Simulation summary

Crystal	Symmetry	System	Functional	Remark	Result
β-Si3N4(0001) with 6.0 NH2 and 6.0 NH per nm²	-	band of the rock of CH3 bonded to C (the lower in wavenumber of 2 such; 2 modes per cell) at the reacting site after the step N-H* + Hf(MeCp)2Me(OMe) → N-Hf(MeCp)2(OMe)* + CH4, 1.5 nm² cell	r2SCAN+rVV10	such values missed their lab check in r2SCAN+rVV10; the product may have lower forms	intensity-weighted band center in the harmonic approximation 989 cm^-1; ω_harm (D in place of H) 777 cm^-1
Si(111), with one H on each top Si atom, then modified (H replaced by Cl: 7.8 per nm²)	-	recoil ejection of SiCl from the surface, kick along the outward normal to the group SiCl as a whole, which has 3 Si-Si bonds to the surface and whose Si lies 2.06 Å below the highest atom, 1.15 nm² cell at 0 K, one trajectory after a recoil of 8.435 eV	r2SCAN molecular dynamics	-	max atomic displacement (slab atoms, at the time of SiCl escape) 0.15 angstrom
molecule of H2 occupying an interstice of an amorphous InGaZnO4 network quenched at 3 kelvin per picosecond	-	mean over sites beside voids	HSE06 (relaxed in HSE06) + transition-state theory with r2SCAN prefactors	a learned potential made the glass; not checked against measurements	log10 of the lowest-barrier hop's rate per second, charge 0, H2 moving to another site, at 100 °C 0.0; log10 of the lowest-barrier hop's rate per second, charge 0, H2 moving to another site, at 250 °C 3.5; log10 of the lowest-barrier hop's rate per second, charge 0, H2 moving to another site, at 400 °C 5.5
gas-phase dissociation Nb(NtBu)(NEt2)3 → Nb(NEt2)3 + NtBu	-	-	PBE0-D3(BJ)//ωB97X-D3(BJ)	not checked against measurements	BDE at 0 K 5.49 eV
polar orthorhombic (Pca21) HfO2 with In on 12.5% of the cation sites and Ta on 12.5% of the cation sites	-	stress-free, one quasi-random Hf24In4Ta4O64 cell	r2SCAN meta-GGA	not checked against measurements	Hill-averaged bulk modulus 195 GPa; shear modulus (Voigt–Reuss–Hill average) 107 GPa
pristine W(110)	-	C atom (in CH3; bonded to 3 H, and to 3 W of the surface) of reacted SiMe2(NMe2)2 (split into C5H15N2Si (on W) and CH3 (on W)), coverage 0.88 per nm²	RPBE ΔSCF on r2SCAN+rVV10 geometries	not checked against measurements; other products may be lower	E_B(C 1s) + Φ(adsorbate-free surface) − E_B(C 1s, C bonded to 3 H and Si in SiMe2(NMe2)2 gas) -0.31 eV
interstitial O atom in the vicinity of the a-SiO2/a-InGaZnO4 interface	-	3.0 Å into the amorphous InGaZnO4 from interface 2, bonded to 1 In + 1 O at charge +1, bonded to 3 In at charge -2	HSE06 hybrid DFT	one site in one model; one charge is only metastable; the glass itself may hold the carrier; includes a wider rearrangement of the stack; this method missed its lab check; includes rebonding	ΔQ (0/-1) 22.2 amu^½ Å
SiFI3* decomposition to SiI3* + F* on the Si termination of C49-TiSi2(021) in the a < c < b cell setting	-	-	harmonic transition-state theory on r2SCAN+rVV10//rev-vdW-DF2	the same calculation in rev-vdW-DF2 missed its lab check on barriers; the path may rise further; only an estimate, as no saddle converged	log10 of the forward rate constant in s⁻¹ at 200 °C 11.6; log10 of the forward rate constant in s⁻¹ at 300 °C 11.8; log10 of the forward rate constant in s⁻¹ at 400 °C 12.0; log10 of the reactive sticking probability at 300 °C -1.0
the reaction cyclo[C(CCH2)CHCHCHCH]* → cyclo[C(CCH2)CCHCHCH]* + H* on Ru/Si-terminated CsCl-type RuSi(110)	-	-	optB88-vdW//rev-vdW-DF2	not checked against measurements	reaction energy E_rxn, non-interacting separate adsorbates -0.15 eV
dissociative electron capture by gaseous SbF2 to give SbF + F⁻	-	-	PBE0-D3(BJ)//ωB97X-D3(BJ)	not checked against measurements	thermodynamic threshold (T = 0 K) 1.18 eV
bare rutile TiO2(110)	-	ordered monolayer of the phosphonic acid C8H19O3P (R-PO(OH)2 → RPO3H* + H*, R = octyl, H* on a surface anion)	optB88-vdW on rev-vdW-DF2 geometries	not checked against measurements; sensitive to the slab's thickness; a small difference, which magnifies errors; at one density or more, protons moved, so the layer isn't quite the equation's product	differential reaction energy per molecule from 2.61 to 3.49 molecules/nm² (negative = favorable) -2.8 eV
amorphous In-Ga-Zn oxide (In:Ga:Zn = 2:3:1)	-	O atom (bonded to 3 In and 1 Zn at 2.08 to 2.19 Å), defect-free, quenched sample 1	r2SCAN with semicore states	such values missed their lab check; a learned potential made the glass	oxygen-17 quadrupolar coupling C_Q 3.15 MHz
SiH2Cl(ads) → SiHCl(ads) + H(ads) on the Ru(0001) surface	-	-	r2SCAN+rVV10//rev-vdW-DF2	not checked against measurements	reaction energy E_rxn, non-interacting separate adsorbates -0.18 eV
aqueous-phase peroxyacetic acid oxidation of the Si-H bond in a SiH(GeH3)2-H cluster representing SiGe	-	3 further explicit waters, etchant at 1 mol/L, one-step oxidation	ωB97M-V/SMD//B3LYP-D4	this method missed its lab check; probably too high, as this functional overestimates saddles with a long O-O bond	relative Gibbs free energy of the TS (separated reactants = 0, 25 °C, forms Si-O and H-O, breaks Si-H and O-O, transfers 2 H) 144.4 kJ mol⁻¹
SnF4(001)	-	reaction Sn(CH3)3* + F* + CH4(g) → Sn(CH3)4* + HF(g) at a top Sn atom (originally bonded to 6 F), 1.65 nm² cell	HSE06-D3(BJ)//r2SCAN+rVV10	not checked against measurements; a state is an ion pair, not a neutral adsorbed molecule; a state may be metastable	reaction energy for uptake of the ligand 1.17 eV
amorphous HfO2 with 6.7 OH/nm²	-	reaction O-H* + HfCp2Cl2 → O-Hf(C5H5)Cl2* + CpH (HfCp2Cl2 = dichlorobis(cyclopentadienyl)hafnium), 1.19 nm² cell, gas at 10 Pa	transition-state theory on optB88-vdW//r2SCAN+rVV10	r2SCAN+rVV10 missed its lab check on sticking probabilities; one patch of a glass that a learned potential made; with estimated vibrations	lg(k/s⁻¹) for the reaction starting from the adsorbed state, 250 °C 4.1
hexagonal lanthana	P-3m1	Nb_La	r2SCAN with HSE06 band edges	less sure for a partly filled d or f shell; r2SCAN misplaces the host's 4f levels; the host's gap may be too narrow	(+2/+1) defect level above the top of the valence band 3.77 eV; (+2/+1) defect level below the bottom of the conduction band 1.51 eV; (−1/−2) defect level above the top of the valence band 4.85 eV; (−1/−2) defect level below the bottom of the conduction band 0.44 eV
α-quartz silicon dioxide	-	Cu_i, net spin 1 μB at charge 0 and 0 μB at charge -1, in a metastable form at charge -1	HSE06 + one-dimensional multiphonon theory	one charge is never the lowest (negative U); such values missed their lab check badly, and real capture can be far faster	direct multiphonon electron capture cross-section at 300 K, charge state 0 5.2e-14 cm²; direct multiphonon electron capture cross-section at 150 K, charge state 0 5.8e-14 cm²; direct multiphonon electron capture cross-section at 450 K, charge state 0 5e-14 cm²; direct multiphonon electron capture coefficient at 300 K for the defect in charge state 0 8.7e-07 cm³/s; local Arrhenius activation energy of the electron-capture cross-section σ_n at about 300 K, trap charge 0 before capture 0.00 eV
decomposition of surface-bound Ta(CH3)3 to surface-bound Ta(CH3)2 and CH3 on aluminum-terminated Al3Ta(110)	-	-	rev-vdW-DF2	the saddle has no imaginary mode on a rigid slab	TS Ta···C distance (bond cleavage) 4.11 angstrom; total net Bader charge of the adsorbed species in the TS geometry -1.15 e; ZPE correction to the forward barrier -0.05 eV
MoO(CH2CHCH2)(ads) → Mo(CH2CHCH2)(ads) + O(ads) on the Mo(110) surface	-	-	rev-vdW-DF2	this method missed its lab check	intrinsic activation energy of the surface step, from the adsorbed reactant 0.87 eV
Be in place of Zn at the 180° domain wall on (21-30) in wurtzite ZnO	-	an IDB* with a kink every 2½ cells, whose step moves those kinks, charge 0, one defect per 89 Å² of wall	r2SCAN on r2SCAN+rVV10 geometries	not checked against measurements	ΔE‡ of the domain-wall step through the defect, easier direction 0.651 eV; barrier to the wall stepping through the defect in the less favourable direction 0.653 eV; overall energy barrier for the domain wall to pass the defect, easier direction 0.651 eV; overall DW propagation barrier across the defect site (harder direction) 0.661 eV; ΔE‡ for motion of the undefected domain wall, same area of wall 0.486 eV
gas-phase dissociation MoO2(OMe)⁺ → MoO(OMe) + O⁺	-	-	ωB97M-V//ωB97X-D3(BJ)	not checked against measurements	E_diss at 0 K 11.26 eV
amorphous indium gallium zinc oxide with an atomic ratio of In:Ga:Zn = 5:1:6	-	Zn atom (bonded to 4 O; 3.82 Å from the defect) at an O vacancy holding two H (charge +2; as one H on metal and a hydroxyl; the missing O was bonded to 3 In; nearest metals In at 2.0 Å, In at 2.3 Å, In at 2.6 Å, In at 2.9 Å and In at 3.3 Å)	r2SCAN meta-GGA	not checked against measurements; a learned potential made the glass; without the cell's charged background, about 0.2 eV higher per unit of positive charge; with the core hole its sign may differ	initial-state Zn 1s core-level binding energy shift relative to the Zn average in the defect-free film 0.06 eV; defect-induced initial-state shift in the Zn 1s binding energy of the same atom 0.03 eV
CuAu-ordered GaAlAs2	-	Cr_Al, an ordered alloy	HSE06 hybrid DFT	this method missed its lab check on levels	zero-phonon line energy E_ZPL for capture of an electron by the defect with charge 0 1.02 eV; Franck–Condon relaxation energy on electron trapping by the 0 charge state 0.18 eV; mean phonon energy ħω for electron capture at q = 0 24 meV; S (Huang–Rhys, lower bound) for e⁻ capture at q = 0 7.5; classical NMP barrier (e⁻ capture, initial charge state 0) 0.98 eV; PL band maximum ħω_max for radiative capture of a CBM electron in charge state 0 0.84 eV
Sc-doped polar orthorhombic Hf0.5Zr0.5O2 (Pca2₁) with Sc on 6.25% of cation sites and charge-compensating vacancies on 1.56% of O sites	-	(001) film at -1% biaxial strain, one quasi-random Hf15Zr15Sc2O63 cell, single domain, axis 1 the long one and 3 along the polarization as counted from fluorite	DFT-LDA	not checked against measurements	piezoelectric constant e33 -1.15 C/m2; piezoelectric constant e31 -0.60 C/m2; piezoelectric constant e32 -1.43 C/m2; piezoelectric constant e15 -0.03 C/m2; piezoelectric constant e24 0.81 C/m2
single Al adatom on a freestanding 1T-HfSe2 monolayer	-	-	rev-vdW-DF2	such values missed their lab check	(+2/+1) defect level above the top of the valence band -0.49 eV; (+2/+1) defect level below the bottom of the conduction band 1.06 eV; vacuum-referenced (+2/+1) charge transition level -6.18 eV
gas-phase reaction TaF → Ta + F	-	-	PBE0-D3(BJ)	spin-orbit coupling is treated only roughly	Ta-F bond length to the leaving ligand in the reactant 1.802 angstrom; total Wiberg-Mayer bond index to the leaving ligand 1.10; relaxed force constant of the breaking bond 537 N/m; q_Bader(leaving ligand) in the reactant -0.66 e; ΔE_elec for dissociation into unrelaxed fragments 589 kJ mol⁻¹
isolated P adatom on Cu(111)	-	-	RPBE	not checked against measurements	ΔE_ads from the free atom (negative = exothermic) -3.291 eV
adlayer of iPr-amd on Al/Co-terminated CoAl(110)	-	1.6 nm² cell, iPr-amd: N,N'-diisopropylacetamidinate	rev-vdW-DF2	not checked against measurements; a forced packing, past saturation	mean formation energy per adsorbate at 2.5 per nm², referenced to CH4(g), NH3(g) and H2(g) 6.46 eV
Cl-for-Co substitution at the fluorite CoSi2 Σ3 (112)[1-10] STGB	-	one solute atom per 1.04 nm²	r2SCAN meta-GGA	not checked against measurements	minimum segregation energy over all sites, relative to a substitutional site in bulk CoSi2 (negative if bound) -0.53 eV
an isolated pair of neutral Tc and Au atoms	-	lowest electronic state found	scalar-relativistic r2SCAN	-	gap from the lowest to the next electron configuration found with the atoms 1.5 Å apart 0.17 eV; gap from the lowest to the next electron configuration found with the atoms 1.6 Å apart 0.82 eV; gap from the lowest to the next electron configuration found with the atoms 1.8 Å apart 0.29 eV; gap from the lowest to the next electron configuration found with the atoms 2 Å apart 0.36 eV; gap from the lowest to the next electron configuration found with the atoms 2.2 Å apart 0.49 eV
pristine TiN(100)	-	surface Ti atom (bonded to 5 N, and to S of the adsorbate; 0.1 Å below the adsorbate-free surface's top heavy atom) beside intact adsorbed thiophene, coverage 0.86 per nm²	r2SCAN+rVV10	-	minimum Ti–N bond length 2.08 angstrom; longest Ti-N bond distance 2.14 angstrom; Ti–S bond length to the adsorbate 2.57 angstrom